{"formula": "H-covered Ru(0001) (θ = 1 ML, fcc sites)", "case": "F atom (in ClF; bonded to Cl) of reacted ClF3 (split into ClF2 (on Ru) and F (on Ru)), coverage = 0.99/nm2", "xc": "r²SCAN ΔSCF on r²SCAN+rVV10 geometries", "remark": "its lab check passed, but had no case like this; other products may be lower", "F 1s core-level binding energy (CLBE, Fermi-level reference, aligned to one measured peak) [eV]": 683.22}